1. monoclinic cadmium metaniobate (CdNb₂O₆) (space group C2/m, #12), -2.4% (001) biaxial strain: PET-OMAD-S (machine-learned potential) mean atomic volume 12.9 Å³ per atom
2. AgNiI4 (space group C2): PET-OMat-S+D3(BJ) (machine-learned potential) (remark: doubtful) mean atomic volume 33.4 Å³ per atom